non-crystalline In–Ga–Zn oxide with [In]:[Ga]:[Zn] = 1:1:2, Zn atom (bonded to 4 O; 2.48 Å from the defect) at interstitial H (charge -1; as H on metal; nearest metals Zn at 1.8 Å, Zn at 1.8 Å, Zn at 2.5 Å, Zn at 2.7 Å and In at 3.0 Å) by r²SCAN (remark: such values missed their lab check; a learned potential made the glass; usually not the lowest form at this charge) => ⁶⁷Zn C_Q -21.7 MHz, asymmetry parameter η of the electric field gradient tensor 0.84
V_N–H pair near the SiO2/GaN(1-100) heterointerface, within GaN, 0.5 Å from interface no. 1 by HISS (remark: one site in one model; includes a wider rearrangement of the stack; its depth differs with its charge; the same calculation in HSE06 missed its lab check) => (+2/+1) charge transition level above the VBM of GaN 2.76 eV, (+1/0) charge transition level above the VBM of GaN 3.20 eV
HfSiO4 in I41/amd, defect pair of La incorporated on the Hf sublattice and a H interstitial, charge -1, spin 1/2, about C1 symmetry, nucleus: O with 1 Si at 1.64 Å and 2 Hf at 2.12 to 2.20 Å, 2.14 Å from the atom with the most spin by HSE (remark: this charge is never the stable one) => smallest-magnitude principal value of the ¹⁷O hyperfine tensor -18.1 MHz, ¹⁷O A-tensor eigenvalue of intermediate magnitude -18.1 MHz, ¹⁷O principal hyperfine coupling constant (largest in magnitude) -42.6 MHz, core spin-polarisation contribution to A_iso(¹⁷O) 6.07 MHz
bare Pt(111) facet, reaction F* + BF2* → BF3 (ligand's removal by a reducing agent's fragment; following BF3 → BF2* + F*; the grafted B is bonded to one Pt of the surface), 1.07 nm² surface cell by transition-state theory on RPBE//r²SCAN+rVV10 (remark: not checked against measurements; its electronic state is in doubt; the saddle may be that of another motion) => log₁₀ of the first-order rate constant for barrier crossing at 100 °C, in s⁻¹ 8.8, log₁₀ of the first-order rate constant for barrier crossing at 200 °C, in s⁻¹ 9.6, log₁₀ of the first-order rate constant for barrier crossing at 300 °C, in s⁻¹ 10.1, log₁₀ of the first-order rate constant for barrier crossing at 400 °C, in s⁻¹ 10.4
the reaction SiH2CH3* → CH3* + SiH2* on Si/Ti-terminated C54-TiSi2(131) (axes a < b < c) by rev-vdW-DF2 (remark: the saddle has no imaginary mode on a rigid slab) => transition-state C–Si bond length for the bond being broken 2.60 Å, net Bader charge of the adsorbate at the transition state -0.53 e, ZPE(TS) − ZPE(reactant state) -0.04 eV
hydroxylated (-111) surface of monoclinic HfO2 with 2.3 terminal OH/nm² and 2.3 bridging OH/nm², band of the Hf-O stretch of OH bonded to Hf (mixed with the motion of the slab's own bonds; torsion of OH bonded to Hf; one mode per cell) at the reacting site before the step O-H* + ZrCl4 → O-ZrCl3* + HCl, cell area 1.3 nm² by r²SCAN+rVV10 => bond length averaged over the stretching bonds 2.037 Å, Cartesian spring constant between the bonded atoms along the internuclear axis 12.6 eV/Å²
AlN, defect pair of Li incorporated on the Al sublattice and Sc incorporated on the Al sublattice, charge 0, spin 1, about Cs symmetry, nucleus: Sc with 5 N at 2.02 to 2.88 Å, part of the defect, 4.42 Å from the atom with the most spin by HSE (remark: transition-metal guests' couplings missed their lab check) => smallest-magnitude principal value of the ⁴⁵Sc hyperfine tensor -0.44 MHz, intermediate-magnitude principal value of the ⁴⁵Sc hyperfine tensor -0.44 MHz, scandium-45 principal hyperfine parameter of greatest magnitude 5.16 MHz, core-polarization contribution to the ⁴⁵Sc isotropic hyperfine coupling constant -0.50 MHz
N_O with added H near the a-HfO2/a-In2O3 interface, a-In2O3 side of interface 1, d = 0.6 Å by HSE (remark: one site in one model; the passivant doesn't stay bonded at the defect; its depth differs with its charge) => net magnetic moment (spin only) in charge state +6 0.00 Bohr magnetons
bare Ir(111), band of the skeletal bend at N bonded to two C, Ir and Ti (mixed with the symmetric Ti-N stretch of N bonded to two C, Ir and Ti; rock of CH3 bonded to N; the higher in wavenumber of 2 such; one mode per cell) at the reacting site after the step Ti(NMe2)4 → Ti(NMe2)3* + NMe2*, 1.0 nm² cell by rev-vdW-DF2 (remark: such values missed their lab check in r2SCAN+rVV10; the product may have lower forms) => harmonic vibrational frequency 520 cm⁻¹
aqueous-phase rupture of the Ge–Si linkage in Ge(SiH3)2(OH)-SiH3, a cluster mimicking SiGe, by OH⁻ in the presence of N(CH3)4⁺, 3 additional explicit water molecules, 1 M preassociated etchant, associative pathway by r²SCAN-D4/SMD//B3LYP-D4 (remark: this method missed its lab check; ωB97M-V's barriers for Ge and SiGe are far above those from measured etch rates) => maximum Gibbs energy rise from the reactants or any minimum to a later transition state at 25 °C 87.7 kJ/mol, log10 k (Eyring, per bond, k in s⁻¹, 25 °C, 1 M preassociated etchant) -2.6
N2H4* → NH2NH* + H* step on the (10-15) facet of Ru precovered with 0.6 p-cymene per nm², 1.69 nm² cell, cymene: p-cymene by harmonic transition-state theory on optB88-vdW//rev-vdW-DF2 (remark: the same calculation in rev-vdW-DF2 missed its lab check on clean surfaces' barriers; the search may have missed a lower arrangement of the layer; any barrier to entering the layer is left out) => log10(reaction probability per collision from the gas) at 300 °C, site blocking by the layer ignored 0.0
ZnO in P63mc, V_Zn at the c-screw threading dislocation along [0001], b = [0001], line direction [0001], lowest-energy core found, one defect every 10.4 Å along the line by r²SCAN => distance from the dislocation core center to the most stable site, q = 0 0.7 Å
non-crystalline In–Ga–Zn oxide with [In]:[Ga]:[Zn] = 5:1:6, O atom (neighbours Zn at 1.90 Å (which has 3 O), Zn at 1.95 Å (4 O), Zn at 1.98 Å (4 O), Zn at 2.09 Å (4 O); 2.61 Å from the defect) at an O vacancy (charge +2; the missing O was bonded to 2 In and 2 Zn; nearest metals Zn at 2.1 Å, In at 2.2 Å, In at 2.6 Å, Zn at 2.8 Å and Zn at 3.1 Å) by r²SCAN with half a core hole (remark: such values missed their lab check; a learned potential made the glass) => O K-edge XANES onset shift (same atom, with defect minus without) -0.15 eV, change in oxygen K-edge X-ray absorption centroid energy from that of the same atom without the defect -0.14 eV
β-Si3N4(0001) functionalized with NH2 at 6.0/nm² and NH at 6.0/nm², band of the antisymmetric N-H stretch of weakly hydrogen-bonded NH2 bonded to Hf and Si (the lower in wavenumber of 2 such; one mode per cell) at the reacting site after the step N-HfCl2(NH2)* + NH3 → N-HfCl(NH2)2* + HCl (earlier: HfCl4 binds at N-H and loses Cl as HCl, then NH3 replaces the grafted group's Cl with NH2, releasing HCl), cell area 1.5 nm² by rev-vdW-DF2 (remark: the product may have lower forms) => bond length averaged over the stretching bonds 1.025 Å
non-crystalline In–Ga–Zn oxide with [In]:[Ga]:[Zn] = 2:1:2, O atom (neighbours Ga at 1.86 Å (which has 5 O), Zn at 1.89 Å (5 O), Zn at 1.90 Å (4 O); 3.94 Å from the defect) at an O vacancy (charge +2; the missing O was bonded to 3 In and 1 Zn; nearest metals Zn at 2.0 Å, In at 2.2 Å, In at 2.6 Å, Zn at 2.8 Å and In at 3.2 Å) by LAK ΔSCF on r²SCAN geometries (remark: not checked against measurements; a learned potential made the glass; without the cell's charged background, about 0.2 eV higher per unit of positive charge) => O 1s chemical shift in binding energy, referenced to the average of all O sites in the defect-free film -0.36 eV
reaction Zr(cyclo[C(CH2)CHCHCHCH])* → Zr* + cyclo[C(CH2)CHCHCHCH]* on Al-terminated D023-ZrAl3(110) by RPBE//rev-vdW-DF2 (remark: a much lower path may exist) => Ea from the adsorbed reactant 2.68 eV